According to r2SCAN meta-GGA, ZrTiZn4 (space group Pmmm) has a mean atoms-in-molecules (AIM) basin volume for Zr of 15.4 Å3, a mean atoms-in-molecules (AIM) basin volume for Ti of 12.3 Å3 and a mean atoms-in-molecules (AIM) basin volume for Zn of 17.1 Å3.

At the r2SCAN meta-GGA level, thorium monoarsenide (space group Pm-3m, No. 221) shows a mean atoms-in-molecules (AIM) basin volume for Th of 23.4 Å3 and a mean atoms-in-molecules (AIM) basin volume for As of 25.6 Å3.

According to r2SCAN+rVV10, Ba4 Cu1 (space group Cmce, No. 64) has a mean atoms-in-molecules (AIM) basin volume for Ba of 55.7 Å3 and a mean atoms-in-molecules (AIM) basin volume for Cu of 45.6 Å3.

At the r2SCAN+rVV10 level, Hf1 Np1 Se4 (space group Imma, No. 74) shows a mean atoms-in-molecules (AIM) basin volume for Np of 20.2 Å3, a mean atoms-in-molecules (AIM) basin volume for Hf of 13.2 Å3 and a mean atoms-in-molecules (AIM) basin volume for Se of 34.9 Å3.

At the r2SCAN meta-GGA level, Ba4 Ga5 Zn3 (space group P-6m2, No. 187) shows a mean atoms-in-molecules (AIM) basin volume for Ba of 30.3 Å3, a mean atoms-in-molecules (AIM) basin volume for Zn of 25.5 Å3 and a mean atoms-in-molecules (AIM) basin volume for Ga of 29.3 Å3.

According to r2SCAN+rVV10, Ca4 S1 Te3 (space group P2/c, No. 13) has a mean atoms-in-molecules (AIM) basin volume for Ca of 14.4 Å3, a mean atoms-in-molecules (AIM) basin volume for Te of 47.4 Å3 and a mean atoms-in-molecules (AIM) basin volume for S of 37.1 Å3.

At the r2SCAN meta-GGA level, Ga3 In2 (space group R-3m, No. 166) shows a mean atoms-in-molecules (AIM) basin volume for In of 24.7 Å3 and a mean atoms-in-molecules (AIM) basin volume for Ga of 19.8 Å3.

At the r2SCAN meta-GGA level, Cu1 Na5 O4 (space group P4/nmm, No. 129) shows a mean atoms-in-molecules (AIM) basin volume for Na of 8.1 Å3, a mean atoms-in-molecules (AIM) basin volume for Cu of 11.5 Å3 and a mean atoms-in-molecules (AIM) basin volume for O of 17.1 Å3.

According to r2SCAN meta-GGA, Al1 In4 Sc5 (space group P4/mmm, No. 123) has a mean atoms-in-molecules (AIM) basin volume for Sc of 13.6 Å3, a mean atoms-in-molecules (AIM) basin volume for In of 30.2 Å3 and a mean atoms-in-molecules (AIM) basin volume for Al of 27.6 Å3.

At the r2SCAN meta-GGA level, Ag2 Al1 Au1 F6 (space group C2/m, No. 12) shows a mean atoms-in-molecules (AIM) basin volume for Ag of 17.6 Å3, a mean atoms-in-molecules (AIM) basin volume for Au of 20.8 Å3, a mean atoms-in-molecules (AIM) basin volume for Al of 3.0 Å3 and a mean atoms-in-molecules (AIM) basin volume for F of 12.7 Å3.

According to r2SCAN meta-GGA, Ag1 La2 Pt3 Sn4 (space group P-4m2, No. 115) has a mean atoms-in-molecules (AIM) basin volume for La of 23.4 Å3, a mean atoms-in-molecules (AIM) basin volume for Pt of 26.4 Å3, a mean atoms-in-molecules (AIM) basin volume for Ag of 20.8 Å3 and a mean atoms-in-molecules (AIM) basin volume for Sn of 20.9 Å3.

According to r2SCAN meta-GGA, Sr2Pd3PtIn4 (space group P-4m2) has a mean atoms-in-molecules (AIM) basin volume for Sr of 19.9 Å3, a mean atoms-in-molecules (AIM) basin volume for Pd of 25.9 Å3, a mean atoms-in-molecules (AIM) basin volume for Pt of 27.5 Å3 and a mean atoms-in-molecules (AIM) basin volume for In of 22.5 Å3.

According to r2SCAN+rVV10, Cs1 Rb1 Sb2 Sn2 (space group P3m1, No. 156) has a mean atoms-in-molecules (AIM) basin volume for Cs of 40.9 Å3, a mean atoms-in-molecules (AIM) basin volume for Rb of 31.3 Å3, a mean atoms-in-molecules (AIM) basin volume for Sn of 39.0 Å3 and a mean atoms-in-molecules (AIM) basin volume for Sb of 43.2 Å3.

At the r2SCAN meta-GGA level, Ni3 Pt12 W1 (space group P4/mmm, No. 123) shows a mean atoms-in-molecules (AIM) basin volume for W of 12.2 Å3, a mean atoms-in-molecules (AIM) basin volume for Ni of 10.1 Å3 and a mean atoms-in-molecules (AIM) basin volume for Pt of 15.9 Å3.

At the r2SCAN meta-GGA level, Mo3 Na1 O10 Rb1 (space group Pnma, No. 62) shows a mean atoms-in-molecules (AIM) basin volume for Rb of 27.7 Å3, a mean atoms-in-molecules (AIM) basin volume for Na of 8.4 Å3, a mean atoms-in-molecules (AIM) basin volume for Mo of 9.2 Å3 and a mean atoms-in-molecules (AIM) basin volume for O of 15.9 Å3.

At the r2SCAN+rVV10 level, C7H12Li2O11S (space group P-1, No. 2) shows a mean atoms-in-molecules (AIM) basin volume for Li of 3.0 Å3, a mean atoms-in-molecules (AIM) basin volume for H of 2.5 Å3, a mean atoms-in-molecules (AIM) basin volume for C of 8.7 Å3, a mean atoms-in-molecules (AIM) basin volume for O of 16.7 Å3 and a mean atoms-in-molecules (AIM) basin volume for S of 5.1 Å3.

At the r2SCAN meta-GGA level, Mn5 P4 (space group I4/m, No. 87) shows a mean atoms-in-molecules (AIM) basin volume for Mn of 10.8 Å3 and a mean atoms-in-molecules (AIM) basin volume for P of 20.8 Å3.

At the r2SCAN+rVV10 level, Ac1 K1 S4 Sn1 (space group P21/m, No. 11) shows a mean atoms-in-molecules (AIM) basin volume for K of 22.0 Å3, a mean atoms-in-molecules (AIM) basin volume for Ac of 24.8 Å3, a mean atoms-in-molecules (AIM) basin volume for Sn of 17.5 Å3 and a mean atoms-in-molecules (AIM) basin volume for S of 34.3 Å3.

At the r2SCAN meta-GGA level, Au1 Ca8 Ir2 (space group Cm, No. 8) shows a mean atoms-in-molecules (AIM) basin volume for Ca of 18.9 Å3, a mean atoms-in-molecules (AIM) basin volume for Ir of 59.1 Å3 and a mean atoms-in-molecules (AIM) basin volume for Au of 55.2 Å3.

According to r2SCAN meta-GGA, Ir1 Mg1 Zr1 (space group Pnma, No. 62) has a mean atoms-in-molecules (AIM) basin volume for Mg of 6.0 Å3, a mean atoms-in-molecules (AIM) basin volume for Zr of 14.6 Å3 and a mean atoms-in-molecules (AIM) basin volume for Ir of 33.7 Å3.

At the r2SCAN meta-GGA level, F6 Sr2 Zn1 (space group Cmce, No. 64) shows a mean atoms-in-molecules (AIM) basin volume for Sr of 16.6 Å3, a mean atoms-in-molecules (AIM) basin volume for Zn of 8.7 Å3 and a mean atoms-in-molecules (AIM) basin volume for F of 14.0 Å3.

At the r2SCAN+rVV10 level, Bi1 In1 S2 (space group C2/c, No. 15) shows a mean atoms-in-molecules (AIM) basin volume for Bi of 33.1 Å3, a mean atoms-in-molecules (AIM) basin volume for In of 14.6 Å3 and a mean atoms-in-molecules (AIM) basin volume for S of 26.1 Å3.

At the r2SCAN+U level, Br6 Na1 Np1 Sn1 (space group P-31c, No. 163) shows a mean atoms-in-molecules (AIM) basin volume for Na of 9.7 Å3, a mean atoms-in-molecules (AIM) basin volume for Np of 22.3 Å3, a mean atoms-in-molecules (AIM) basin volume for Sn of 24.3 Å3 and a mean atoms-in-molecules (AIM) basin volume for Br of 41.4 Å3.

At the r2SCAN+rVV10 level, As4 Cd5 Rb2 (space group Cmcm, No. 63) shows a mean atoms-in-molecules (AIM) basin volume for Rb of 28.2 Å3, a mean atoms-in-molecules (AIM) basin volume for Cd of 22.0 Å3 and a mean atoms-in-molecules (AIM) basin volume for As of 31.9 Å3.